Simulation summary

With PBEsol, we obtain for ordered In0.5Al0.5S (Pnma) an isotropic aggregate VS of 1.925 km s⁻¹ and a Debye temperature from elastic constants of 223.7 K.

With PBEsol, we obtain for Al2Ga2InP5 (Imm2) a calculated smallest valence-to-conduction band gap at the same k-point of 1.504 eV.